Calculated properties

| Crystal | Space group | Case | Functional | Remark | Result |
|---|---|---|---|---|---|
| Mo_ad on the S-terminated surface of free-standing monolayer MoSSe (Janus 2H) | - | - | rev-vdW-DF2 | the same atoms are lower as another defect; not checked against measurements | formation enthalpy of the neutral defect with respect to bcc Mo 4.86 eV |
| WSi2 | - | (2 1 -1) surface, C11b structure, unreconstructed, vicinal to (110), lowest-energy edge termination in PBEsol at midway chemical potentials, whose least coordinated atom is Si with 5 neighbours, stoichiometric | LDA on rescaled PBEsol geometries | not checked against measurements | vacuum work function 4.8 eV |
| polar dissociation of an isolated ZrCl2(NH2)2 molecule to ZrCl(NH2)2⁺ and Cl⁻ by electron impact | - | - | B2GP-PLYP-D3(BJ)//ωB97X-D3(BJ) | not checked against measurements | thermochemical reaction threshold ΔE(0 K) 8.04 eV |
| substitutional indium (In_Hf) near the interface in an amorphous HfO2-on-InGaZn4O7 stack, both layers amorphous | - | interface 1, depth 0.7 Å into a-HfO2, 5 oxygen neighbors | TASK | one site in one model; shallow levels aren't counted | stable charge state at the VBM of amorphous InGaZn4O7 1 e; most stable charge state when EF lies at the CBM of a-InGaZn4O7 -1 e |
| an adlayer of OH on Ru/Si-terminated CsCl-type RuSi(110) | - | 0.97 nm² cell | rev-vdW-DF2 | not checked against measurements; at best metastable in rev-vdW-DF2; lies above a mixture of thinner and denser layers in rev-vdW-DF2 | mean formation energy per adsorbate at 12.3 per nm², against H2O(g) and H2(g) -0.34 eV |
| a-InGaZnO4 (cooling rate 3 K/ps) | - | O atom (bonded to 2 Ga and 1 Zn at 1.85 to 1.94 Å), defect-free quenched configuration #1 | HSE06 on r²SCAN geometries | such values missed their lab check; a learned potential made the glass | ¹⁷O quadrupole coupling C_Q (eQV_zz/h) 5.64 MHz |
| layered hexagonal GaN alloyed with Ca and Ti (25% and 25% of the cation sublattice, respectively), flat layers imposed | - | stress-free, Ga24Ca12Ti12N48 SQS supercell, one configuration | DFT-PBEsol | not checked against measurements | total energy difference with respect to the wurtzite phase 168.2 meV per formula unit |
| clean W(110) surface | - | inhibitor layer of imidazole (bound by imidazole → C3H3N2* + ½ H2), slab cell with a surface area of 1.48 nm² | r²SCAN+rVV10 | this method missed its lab check on layers' densities and losses | differential reaction energy per molecule between coverages of 0 and 0.7 nm⁻² -2.39 eV; differential reaction energy per molecule between coverages of 0.7 and 1.3 nm⁻² -2.37 eV; differential reaction energy per molecule between coverages of 1.3 and 2 nm⁻² -2.32 eV; differential reaction energy per molecule between coverages of 2 and 2.7 nm⁻² -2.29 eV; differential reaction energy per molecule between coverages of 2.7 and 3.4 nm⁻² -1.92 eV; differential reaction energy per molecule between coverages of 3.4 and 4 nm⁻² -1.75 eV |
| gas-phase oxidative addition Ru(PhEt) + CH3CH2I → Ru(C2H5)(PhEt)I | - | PhEt: ethylbenzene | PW6B95-D3(BJ) on a saddle from the learned potential OrbMol-v2 | not checked against measurements; DFT didn't confirm this saddle; backside and radical paths weren't searched | electronic energy of the singlet transition state relative to the separated reactants -47.4 kJ mol⁻¹; transition-state electronic energy relative to the separated reactants (triplet path) -62.1 kJ/mol |
| cluster of 3 Pd atoms on the bare (0001) surface of α-Al2O3 | - | most stable structure located, not reacted with the substrate | DFT-PBEsol | the same calculation in r2SCAN+rVV10 missed its lab check; the flat form isn't level | binding energy per atom relative to isolated adatoms (positive = bound) 0.73 eV; detachment energy of one atom to an isolated adatom 1.34 eV; energy per atom above the bulk-metal reference 2.01 eV; average binding energy per atom of the supported cluster, free-atom reference (positive = bound) 2.43 eV |
| F⁻ attack on SiH(SiH3)2–H (molecular model of silicon) in water with rupture of the Si–H bond | - | microsolvated by 2 extra waters, 1 mol/L etchant, associative route | DLPNO-CCSD(T)/CBS//B3LYP-D4 plus ωB97M-V/SMD solvation | this method missed its lab check; the change with temperature is unreliable | log10 of the pseudo-first-order Eyring rate constant per bond in s⁻¹ at 80 °C and 1 mol/L etchant -6.0 |
| monoclinic ZrO2 | P21/c | Hg on Zr's site, net spin 0 μB at charge +2 and 1 μB at charge +1 | DFT-HSE06 | the host also self-traps holes; such barriers missed their lab check, and real ones can be far lower | classical barrier to hole trapping by the defect in charge state +1, from configuration-coordinate curves 0.03 eV; non-radiative hole-capture barrier by Marcus theory, starting from charge state +1 0.04 eV |